First-principles data

r2SCAN gives GaAs (F-43m) with Te on 3.12% of the As sites (6.9×10²⁰ cm⁻³) (periodic array of neutral dopants, at the undoped r2SCAN lattice, no spin-orbit coupling) (remark: not checked against measurements; the sampled k-points may miss some valleys) a Fermi level above the conduction band edge of 0.725 eV.
r2SCAN gives heavily phosphorus-doped 4H-SiC (P6_3mc) with 0.781% carbon-site substitution (3.8×10²⁰ cm⁻³) (neutral dopant in a periodic supercell, quasi-cubic site with 4 Si neighbors, undoped r2SCAN lattice parameters, 3m site symmetry, without SOC) (remark: not checked against measurements; another form is close in energy, and other methods may prefer it) a Fermi level above the conduction band edge of 0.198 eV.
TASK on r²SCAN geometries predicts that SnO2 (tetragonal, P42/mnm) with 4.17% As occupancy of the Sn site (1.1×10²¹ cm⁻³) (neutral dopants on a regular lattice, r2SCAN cell of the dopant-free crystal, SOC off) (remark: not checked against measurements) has a Fermi level above the conduction band edge (undoped host with as many electrons in rigid bands) of 1.210 eV and a density of states at the Fermi level (undoped host with as many electrons in rigid bands) of 1.8e+21 per eV per cm³.
LAK on r²SCAN geometries gives InGaZnO4 in the R3m structure with 25% Ti occupancy of the Zn positions (dopant density 3.1×10²¹ cm⁻³) (Ga and Zn on separate crystal planes, periodically arranged neutral dopants, cell fixed to the undoped r2SCAN one, spin-orbit interaction omitted) (remark: not checked against measurements; dopant states pin the Fermi level, so the carrier count is an estimate) a Fermi level above the conduction band edge (undoped host with as many electrons in rigid bands) of 1.758 eV and a density of states at the Fermi level (undoped host with as many electrons in rigid bands) of 2.9e+21 per eV per cm³.
HSE06 on r²SCAN geometries gives Hf-doped In2O3 (Ia-3, 9.5×10²⁰ cm⁻³, 3.12% of In sites substituted) (neutral dopants periodically arranged on sites of symmetry 2 with 6-fold oxygen coordination, undoped lattice constants from r2SCAN, SOC omitted) (remark: not checked against measurements; another form is close in energy, and other methods may prefer it) a Fermi level above the conduction band edge (undoped host with as many electrons in jellium) of 1.230 eV.
LAK on r²SCAN geometries predicts that the β polymorph of Ga2O3 (C2/m) with 9.5×10²⁰ chlorine atoms per cm³ in place of 1.67% of its oxygen atoms (periodic array of neutral dopants, site beside 3 Ga (1 of them tetrahedral), at the undoped r2SCAN lattice, no spin-orbit coupling) (remark: not checked against measurements) has a Fermi level above the conduction band edge (undoped host with as many electrons in jellium) of 1.026 eV.
LAK on r²SCAN geometries gives Si3Ge (P-4m2) with As on 2.08% of the Si sites (7.5×10²⁰ cm⁻³) (ordered alloy, periodic array of neutral dopants, site beside 2 Si and 2 Ge, at the undoped r2SCAN lattice, site symmetry mm2, no spin-orbit coupling) (remark: not checked against measurements; another form is close in energy, and other methods may prefer it) a Fermi level above the conduction band edge (undoped host with as many electrons in rigid bands) of 0.365 eV and a density of states at the Fermi level (undoped host with as many electrons in rigid bands) of 4.4e+21 per eV per cm³.
LAK on r²SCAN geometries predicts that Ge (Fd-3m) with Te on 1.85% of the Ge sites (8.1×10²⁰ cm⁻³) (periodic array of neutral dopants, at the undoped r2SCAN lattice, no spin-orbit coupling, conduction band edge taken at L) (remark: not checked against measurements; the sampled k-points may miss some valleys) has a Fermi level above the conduction band edge (undoped host with as many electrons in jellium) of 0.514 eV.
LAK on r²SCAN geometries gives crystalline Si3Ge (P-4m2) with 2.5×10²⁰ cm⁻³ of Bi impurities at 0.694% Si-site occupancy (ordered alloy, periodic array of neutral dopants, site beside 2 Si and 2 Ge, at the undoped r2SCAN lattice, site symmetry mm2, no spin-orbit coupling) (remark: not checked against measurements; another form is close in energy, and other methods may prefer it; the sampled k-points may miss some valleys) a Fermi level above the conduction band edge of 0.217 eV.
r2SCAN predicts that InGaZnO4 (R3m) with Sn on 11.1% of the In sites (1.4×10²¹ cm⁻³) (crystal with Ga and Zn in separate layers, periodic array of neutral dopants, at the undoped r2SCAN lattice, no spin-orbit coupling) (remark: not checked against measurements) has a Fermi level above the conduction band edge (undoped host with as many electrons in rigid bands) of 1.338 eV and a density of states at the Fermi level (undoped host with as many electrons in rigid bands) of 2.1e+21 per eV per cm³.
LAK on r²SCAN geometries predicts that bulk ZnO (P63mc) in which lanthanum occupies 2.78% of the zinc positions (impurity density 1.2×10²¹ cm⁻³) (neutral dopants on a regular lattice, r2SCAN cell of the dopant-free crystal, SOC off) (remark: not checked against measurements) has a Fermi level above the conduction band edge (undoped host with as many electrons in rigid bands) of 1.181 eV and a density of states at the Fermi level (undoped host with as many electrons in rigid bands) of 2e+21 per eV per cm³.
TASK on r²SCAN geometries gives InGaZnO4 in the R3m structure with 11.1% Hf occupancy of the Zn positions (dopant density 1.4×10²¹ cm⁻³) (Ga and Zn on separate crystal planes, periodically arranged neutral dopants, cell fixed to the undoped r2SCAN one, spin-orbit interaction omitted) (remark: not checked against measurements) a Fermi level above the conduction band edge (undoped host with as many electrons in rigid bands) of 1.793 eV and a density of states at the Fermi level (undoped host with as many electrons in rigid bands) of 3.1e+21 per eV per cm³.
TASK on r²SCAN geometries gives cubic SiC (3C, F-43m) doped with 4.5×10²⁰ cm⁻³ N (0.926% of the C sites) (neutral dopants on a regular lattice, r2SCAN cell of the dopant-free crystal, SOC off) (remark: not checked against measurements) a Fermi level above the conduction band edge of 0.316 eV.
LAK on r²SCAN geometries gives heavily fluorine-doped SnO2 (P42/mnm) with 1.04% oxygen-site substitution (5.7×10²⁰ cm⁻³) (neutral dopants on a regular lattice, r2SCAN cell of the dopant-free crystal, SOC off) (remark: not checked against measurements) a Fermi level above the conduction band edge (undoped host with as many electrons in jellium) of 0.862 eV.
LAK on r²SCAN geometries predicts that GaAs (F-43m) at a substitutional Si doping level of 8.1×10²⁰ cm⁻³ (Ga-site dopant fraction x = 3.7%) (neutral dopants on a regular lattice, r2SCAN cell of the dopant-free crystal, SOC off) (remark: not checked against measurements) has a Fermi level above the conduction band edge (undoped host with as many electrons in rigid bands) of 0.620 eV and a density of states at the Fermi level (undoped host with as many electrons in rigid bands) of 5.5e+21 per eV per cm³.
r2SCAN gives ZnO (P63mc) with Ga on 6.25% of the Zn sites (2.6×10²¹ cm⁻³) (periodic array of neutral dopants, at the undoped r2SCAN lattice, no spin-orbit coupling) (remark: not checked against measurements) a Fermi level above the conduction band edge (undoped host with as many electrons in jellium) of 1.785 eV.
r2SCAN predicts that crystalline Si3Ge (P-4m2) with 2.5×10²⁰ cm⁻³ of Te impurities at 2.08% Ge-site occupancy (ordered alloy, periodically repeated neutral dopants, lattice constants fixed at the undoped r2SCAN values, no SOC) (remark: not checked against measurements; the Fermi level is uncertain; the sampled k-points may miss some valleys) has a Fermi level above the conduction band edge of 0.303 eV.
TASK on r²SCAN geometries predicts that InGaZnO4 (R3m) with Hf on 11.1% of the In sites (1.4×10²¹ cm⁻³) (crystal with Ga and Zn in separate layers, periodic array of neutral dopants, at the undoped r2SCAN lattice, site symmetry m, no spin-orbit coupling) (remark: not checked against measurements; another form is close in energy, and other methods may prefer it) has a Fermi level above the conduction band edge (undoped host with as many electrons in rigid bands) of 1.249 eV and a density of states at the Fermi level (undoped host with as many electrons in rigid bands) of 2.1e+21 per eV per cm³.
HSE06 on r²SCAN geometries predicts that cubic SiC (3C, F-43m) doped with 7.6×10²⁰ cm⁻³ P (1.56% of the Si sites) (neutral dopants on a regular lattice, r2SCAN cell of the dopant-free crystal, SOC off) (remark: not checked against measurements) has a Fermi level above the conduction band edge of 0.429 eV.
HSE06 on r²SCAN geometries predicts that zinc-blende SiC (3C, F-43m) with 3.12% Te substitution on the C sublattice (1.5×10²¹ dopants/cm³) (neutral dopants on a regular lattice, r2SCAN cell of the dopant-free crystal, SOC off) (remark: not checked against measurements) has a Fermi level above the conduction band edge (undoped host with as many electrons in rigid bands) of 0.983 eV and a density of states at the Fermi level (undoped host with as many electrons in rigid bands) of 5.4e+21 per eV per cm³.
TASK on r²SCAN geometries predicts that SiGe (F-43m) with Sb on 1.56% of the Ge sites (3.7×10²⁰ cm⁻³) (ordered alloy, periodic array of neutral dopants, at the undoped r2SCAN lattice, no spin-orbit coupling) (remark: not checked against measurements) has a Fermi level above the conduction band edge (undoped host with as many electrons in jellium) of 0.148 eV.
r2SCAN predicts that InGaZnO4 in the R3m structure with 11.1% Zr occupancy of the Ga positions (dopant density 1.4×10²¹ cm⁻³) (Ga and Zn on separate crystal planes, periodically arranged neutral dopants, cell fixed to the undoped r2SCAN one, spin-orbit interaction omitted) (remark: not checked against measurements) has a Fermi level above the conduction band edge (undoped host with as many electrons in rigid bands) of 1.338 eV and a density of states at the Fermi level (undoped host with as many electrons in rigid bands) of 2.1e+21 per eV per cm³.
r2SCAN gives β-Ga2O3 (C2/m) with F on 1.67% of the O sites (9.5×10²⁰ cm⁻³) (periodic array of neutral dopants, site beside 3 Ga (1 of them tetrahedral), at the undoped r2SCAN lattice, site symmetry m, no spin-orbit coupling) (remark: not checked against measurements; another form is close in energy, and other methods may prefer it) a Fermi level above the conduction band edge of 1.036 eV.
TASK on r²SCAN geometries gives antimony-doped P6₃mc ZnO with 2.08% substitution on the zinc sublattice (8.8×10²⁰ dopant atoms/cm³) (regular array of uncharged dopant atoms, r2SCAN-optimized cell of the undoped host, site point group 3m, spin-orbit effects omitted) (remark: not checked against measurements; another form is close in energy, and other methods may prefer it) a Fermi level above the conduction band edge (undoped host with as many electrons in rigid bands) of 0.979 eV and a density of states at the Fermi level (undoped host with as many electrons in rigid bands) of 1.7e+21 per eV per cm³.